Simulation summary

Crystal & Space group & System & Functional & Remark & Result \\
\hline
one hafnium atom incorporated on the silicon sublattice of ScSi at 2.1 Å below the scandium-terminated (010) face & - & axes labelled so that c < a < b, relaxed Hf sits off its lattice site & BEEF-vdW on rescaled rev-vdW-DF2 geometries & the same calculation in rev-vdW-DF2 missed its lab check on pure metals; a host atom moved far off its site & E$_{sub}$ (Hf replacing Si, solid Hf and Si as references) 3.12 eV \\
Gd,Ge-codoped polar orthorhombic (Pca2_1) Hf$_{0.5}$Zr$_{0.5}$O$_2$ with Gd on 6.25% and Ge on 3.12% of the cation sites and compensating vacancies on 1.56% of the O sites & - & zero stress, single Zr$_{15}$Hf$_{14}$Gd$_2$GeO$_{63}$ SQS, single domain, axis 1 ∥ long axis, axis 3 ∥ P (fluorite reference) & hybrid DFT (HSE06) & not checked against measurements & piezoelectric stress coefficient e$_{31}$ -1.37 C/m2; piezoelectric stress coefficient e$_{32}$ -1.23 C/m2; piezoelectric stress coefficient e$_{15}$ -0.09 C/m2; piezoelectric stress coefficient e$_{24}$ 0.63 C/m2 \\
SiO$_2$ on polar GaN surfaces & - & Ga atom (bonded to 3 N at 1.92 to 1.94 Å and 1 O at 2.01 Å; bonded to the added O; 0.8 Å into the GaN from the interface at the Ga face (0001) of GaN) at a Ga dangling bond (backed by three N) with added OH (charge 0; 0.4 Å into the amorphous SiO2 from the interface at the Ga face (0001) of GaN) in a stack & HSE06 ΔSCF & atoms' shifts narrowly missed their lab check; one small model of the interface & shift in the gallium 2p core-electron binding energy from its mean inside the pristine GaN 0.52 eV \\
B substituting for Si at the tetragonal MoSi$_2$(110)/Ti-terminated TiN(111) coincidence interface & - & Si-site substitutional solute 0.5 Å off the interface plane, 1 solute per 0.71 nm², 4:9 surface-cell ratio, 0.1° in-plane rotation, TiN under 0.9% and 0.6% strain & DFT (r2SCAN) & not checked against measurements; an idealized interface, with no sites tried inside the TiN & E$_{seg}$ relative to a substitutional site in bulk MoSi$_2$ (negative if bound) -0.47 eV \\
hcp Co & P63/mmc & In on Co's site next to a vacancy of Co, in the lowest form on its migration path & RPBE & a rival form or path lies close; this method missed its lab check & relaxation volume ΔV$_{rel}$ 6.0 Å3 \\
hexagonal La2O3 & P-3m1 & Ga on La's site & hybrid DFT (HSE06) & - & Ga–O nearest-neighbour bond length for charge -2 2.14 Å; displacement of Ga from the lattice site in charge state -2 0.42 Å \\
gaseous RuO2(OH)2 & - & name: dihydroxodioxoruthenium & binary-encounter-Bethe (BEB) theory on G0W0 levels//ωB97X-D3(BJ) & not checked against measurements & total electron-impact ionization cross section Q$_{ion}$(100 eV) 11.7 Å²; total electron-impact ionization cross section Q$_{ion}$(200 eV) 10.2 Å²; total electron-impact ionization cross section Q$_{ion}$(500 eV) 6.43 Å²; total electron-impact ionization cross section Q$_{ion}$(1000 eV) 4.02 Å² \\
α-cristobalite SiO2(101) with 4.9 single silanols per nm² & - & band of the Si-O stretch of OH bonded to Si (mixed with the motion of the slab's own bonds; the higher in wavenumber of 2 such; one mode per cell) at the reacting site before the step O-HfCl3* + H2O → O-HfCl2(OH)* + HCl (earlier: HfCl4 binds at O-H and loses Cl as HCl), 1.6 nm² cell & DFT (PBEsol) & - & d$_{avg}$ of the bonds involved in the stretching mode 1.619 Å \\
β-Si$_3$N$_4$(10-10) with 4.5 × 10¹⁴ NH$_2$/cm² and 4.5 × 10¹⁴ NH/cm² & - & etch step (*N)3Si(OH) + H2O(g) + H2O(g) → (*N)2Si(OH)2 + *NH + H2O(g) (H2O breaking the Si-N back bond, with a second H2O as the proton's relay), A$_{cell}$ = 1.32 nm² & r²SCAN+rVV10 & - & Si-O distance at the transition state (a bond that the reaction forms) 1.78 Å; O-H distance at the transition state (a bond that the reaction forms) 1.21 Å; N-H distance at the transition state (a bond that the reaction forms) 1.60 Å; transition-state O-H bond length, shorter of the two bonds broken 1.08 Å; O-H bond length at the saddle point, longer of two broken bonds 1.17 Å; silicon–nitrogen separation in the transition state for the bond that breaks 2.04 Å \\
cubic ZrC & Fm-3m & Pd$_{\mathrm{i}}$ diffusion & PBEsol on r²SCAN geometries & not checked against measurements & migration barrier in all three dimensions 2.30 eV; formation energy of the highest transition state for Pd migration, referenced to bulk Pd 8.03 eV; energy of the true interstitial relative to the lowest-energy configuration, in which it occupies a host site 1.78 eV; direct interstitial hopping barrier (no intermediate substitutional configuration) 0.52 eV \\
reactant complex of the gas-phase protolysis Ir(cod)Cp + HCOOH → Ir(HCOO)(cod) + CpH & - & singlet; cod: 1,5-cyclooctadiene & ωB97M-V//ωB97X-D3(BJ) & not checked against measurements & ΔH(298 K) relative to separated reactants -36.5 kJ/mol \\
clean, distorted cubic TaN(100) surface & - & C atom (bonded to H and 2 C, and to Ta of the surface; one of 2 alike) of intact adsorbed thiophene, surface concentration Γ = 0.65 nm⁻² & r²SCAN+rVV10 & the thin slab distorts; the surface is metastable, as it has a lower form & C-H bond distance 1.09 Å; minimum C–C bond length 1.36 Å; length of the longest carbon–carbon bond 1.49 Å; length of the C-Ta bond to the substrate 2.72 Å; height along the surface normal, measured from the adsorbate-free slab's topmost heavy atom 1.8 Å \\
wet-chemical Ge-H bond oxidation by aqueous H$_2$O$_2$ in a Ge(SiH$_3$)(OH)$_2$-H cluster representing SiGe & - & 3 additional explicit water molecules, 1 M etchant, stepwise oxidation & PBE0-D3(BJ)/SMD//B3LYP-D4 & this method missed its lab check; ωB97M-V's barriers for Ge and SiGe are far above those from measured etch rates & Δ‡G at 25 °C (greatest increase from the reactants or any preceding local minimum) 133.5 kJ/mol; log10 of the reaction rate per bond in 1/s from the Eyring equation at 25 °C with 1 M etchant -10.6 \\
rutile SnO$_2$ & - & Ni$_{\mathrm{Sn}}$, charge -2, spin 1, about D2h symmetry, nucleus: O with 2 Sn at 2.01 Å and 1 Ni at 2.08 Å, 2.08 Å from the atom with the most spin, mean of 2 alike & hybrid DFT (HSE06) & - & a$_{iso}$(¹⁷O) -27.5 MHz; ¹⁷O anisotropic hfi parameter (A∥ − a)/2 -2.96 MHz; ¹⁷O quadrupole coupling constant 6.50 MHz; η$_Q$ 0.48; ∫(ρ↑ − ρ↓) dV over the atom's Voronoi cell 0.027 electrons; s-orbital spin population in the atom's PAW sphere 0.006 electrons \\
cubic AuAl$_2$ & Fm-3m & Ti$_{\mathrm{Al}}$ & PBEsol on r²SCAN geometries & not checked against measurements & Ti impurity formation energy, referenced to bulk Ti and bulk Al 0.58 eV \\
trigonal Ta$_2$N & P-3m1 & freestanding (0001) thin film (t = 3.92 nm), slab of 24 atomic layers cleaved to leave Ta 1.26 Å above the underlying N plane on each face & PBEsol on rescaled r²SCAN geometries & this method missed its lab check on elements' work functions & work function 4.98 eV \\
lone Hf ad-atom on Au(111) & - & - & transition-state theory on PBEsol with r²SCAN+rVV10's prefactor & the same calculation in r2SCAN+rVV10 missed its lab check on barriers; the adatom is metastable, as it's lower once it enters or rearranges the surface; only a scale, as the barrier is under 3 kT & hop frequency per pathway in the easiest direction at 250 °C 3e+11 s⁻¹; hop frequency per pathway in the easiest direction at 400 °C 4.9e+11 s⁻¹ \\
clean Ir(111) surface & - & band of the rock of CH3 bonded to Si (the 3rd highest in wavenumber of 3 such; one mode per cell) at the reacting site before the step Cl* + SiMe3* → SiMe3Cl (earlier: SiMe3Cl dissociates at its bond to Cl), 1.0 nm² per periodic cell & rev-vdW-DF2 & such values missed their lab check in r2SCAN+rVV10 & harmonic frequency 651 cm-1 \\
acidic Al–N hydrolysis (cluster: Al(NH$_2$)$_2$(NH$_3$)-NHAl(NH$_2$)$_2$(NH$_3$), model for: AlN, etchant: aq. H$_3$O⁺) & - & 1 M etchant, +3 explicit H2O, hydrolytic cleavage & r²SCAN-D4/SMD//B3LYP-D4 & this method missed its lab check; the change with temperature is unreliable; the metal has fewer neighbors than in many solids, so may react far more easily than its film; the metal may hold too few waters; ωB97M-V's barriers on metals are below measured ones; forms with a further bridge, which can be much lower, were left out & log10 of the reaction rate per bond in 1/s from the Eyring equation at 80 °C with 1 M etchant 5.1; log10 of the reaction rate per bond in 1/s from the Eyring equation at 160 °C with 1 M etchant 6.6 \\
TS of the protolysis GeCl$_4$(g) + CH$_3$C(O)OH(g) → GeCl$_3$OC(CH$_3$)(O)(g) + HCl(g) & - & singlet pathway & ωB97X-D3(BJ) & - & r(Ge–Cl) for the bond being broken 2.70 Å; Mayer bond index of the breaking Ge···Cl bond 0.42; r(H–O) for the bond being broken 1.24 Å; Mayer bond index of the breaking H···O bond 0.40; forming Ge–O bond length 1.84 Å; BO_Mayer(Ge–O) of the forming bond 0.77 \\
interstitial N near the interface of SiO2 on Si3N4 & - & 1.3 Å into the amorphous Si3N4 from interface 1, bonded to 1 N + 1 Si at charge +1, bonded to 1 N + 2 Si at charge -1 & TASK & one site in one model; the same calculation in HSE06 missed its lab check & defect level (0/-1) above E$_V$ of a-Si$_3$N$_4$ 2.10 eV \\
trigonal SnS$_2$ & P-3m1 & 1T, shear along [1-100] on (0001), with the other stress components fully relaxed & r²SCAN+rVV10 & the indices depend on the axes' setting, which may be turned 180° about c from the usual one & energy increase ΔE relative to the unsheared crystal at 1.4% shear strain 0.1 meV atom⁻¹; energy increase ΔE relative to the unsheared crystal at 3.5% shear strain 0.7 meV atom⁻¹; energy increase ΔE relative to the unsheared crystal at 5.2% shear strain 1.5 meV atom⁻¹; energy increase ΔE relative to the unsheared crystal at 6.1% shear strain 1.9 meV atom⁻¹; energy increase ΔE relative to the unsheared crystal at 7% shear strain 2.4 meV atom⁻¹; energy increase ΔE relative to the unsheared crystal at 8% shear strain 2.9 meV atom⁻¹ \\
amorphous oxide with a metal composition of In:Ga:Zn = 3:2:1 & - & O atom (bonded to 1 Ga and 2 Zn; 3.00 Å from the defect) at an O vacancy holding one H (charge +1; as H on metal; the missing O was bonded to 1 Ga and 3 Zn; nearest metals Ga at 1.8 Å, Zn at 2.1 Å, Zn at 2.4 Å, Zn at 2.5 Å and In at 3.2 Å) & DFT (r2SCAN) & not checked against measurements; a learned potential made the glass; without the cell's charged background, about 0.2 eV higher per unit of positive charge; with the core hole its sign may differ & initial-state chemical shift of the O 1s binding energy from its mean in the defect-free film 0.00 eV; initial-state contribution to the O 1s binding energy shift, referenced to the same atom with no defect present 0.27 eV \\
rearranged form of amorphous Al2O3 with OH, after replacing 5.4 OH per nm² by Cl & - & reaction OH(surface) + HCl(g) → Cl(surface) + H2O(g), 1.11 nm² cell & rev-vdW-DF2//r²SCAN+rVV10 & not checked against measurements; a rebuilt layer, which a real surface needn't reach; one patch of a glass that a learned potential made & mean reaction energy between 3.6 nm⁻² and this coverage 0.34 eV \\